r2SCAN predicts that Sr2PtCu3Sb4 [P-4m2] has a mean atomic volume of 22.7 Å³ per atom.

r²SCAN+U predicts that U2(PO4)3 [Cc] has a Js of 0.12 T.